First-principles data

According to DFT-LDA, full-Heusler AlFe₂V ((001) plane strained biaxially by +1%) has a frequency of the lowest Γ-point optical mode (negative values denote imaginary frequencies) of 231.2 cm^-1.
At the GGA-PBEsol level, PdSc₂Si₂ (C2/m, No. 12) (+1.2% uniaxial strain parallel to [001]) shows a mean atomic volume of 17.0 A^3/atom.
At the rSCAN level, CoCuY₂ (P4/mmm, No. 123) (remark: not the ground state) shows a DOS within ~0.2 eV of EF of 0.635 states/eV per atom, an avg. Fermi velocity vF of 5.094 10⁵ m/s, a degree of spin polarisation around EF of 10.39 % and a highest spin moment of any atom of 1.452 μB.
According to rev-vdW-DF2, Ag₂Cl₆Te (R3̄, No. 148) ((112̄0) plane strained biaxially by +1%) has a strain-induced change in total energy of 0.268 meV/atom and an average in-plane stress (σxx + σyy)/2 (tensile > 0) of 0.218 GPa.
According to AM05, AlLu₄Mg₃ (P4/mmm, No. 123) ((001) plane strained biaxially by +1.2%) has a calculated Eg of 0.00 eV.
At the MACE-MPA-0 (machine-learned potential) level, Al₄AuCo₂ (Imm2, No. 44) (remark: doubtful: it relaxed to a cell whose proportions differ from the given one's by over 8%) shows a shear modulus (VRH average) of 29.03 GPa, a Young's modulus (Voigt–Reuss–Hill average) of 80.67 GPa, a ν (Hill average) of 0.389, a polycrystalline longitudinal sound velocity of 4.697 km s⁻¹, a vt (polycrystal) of 1.999 km s⁻¹ and an elastic Debye temperature θD of 280.4 K.
According to SevenNet-l3i5 (machine-learned potential), AlCOY (R3̄m, No. 166) (-0.8% uniaxial strain parallel to [112̄0]) has a strain-induced change in total energy of 0.634 meV/atom and a longitudinal stress in uniaxial tension (+) or compression (−) of -1.884 GPa.
At the GGA-PBEsol level, HfCo4Ge3 (I4/mmm) shows an incompressibility of 193 GPa.